The C–Sc complex (CSi–ScSi) in 4H-carborundum (4H polytype, charge 0, spin 1/2, on the hexagonal site of Si and the quasi-cubic site of Si, about Cs symmetry, nucleus: C with 3 Si at 1.86 to 1.87 Å, with the most spin) was studied in DD-PBE0 on HSE06 geometries, where its carbon-13 contact hyperfine coupling equals 80.8 MHz, its ¹³C anisotropic hyperfine parameter b (A∥ = a + 2b) equals 59.1 MHz and its N↑ − N↓ in the atom's Voronoi cell equals 0.668 electrons.
A substitutional vanadium dopant in cubic diamond (carbon) (charge 0, spin 1/2, about D2d symmetry, nucleus: C with 3 C at 1.50 to 1.51 Å and 1 V at 1.81 Å, 1.81 Å from the atom with the most spin, mean of 4 alike) was studied in PBEsol on HSE06 geometries (remark: not a gapped ground state in this method), where its carbon-13 contact hyperfine coupling equals -12.7 MHz, its ¹³C anisotropic hyperfine parameter b (A∥ = a + 2b) equals -0.48 MHz and its N↑ − N↓ in the atom's Voronoi cell equals 0.004 electrons.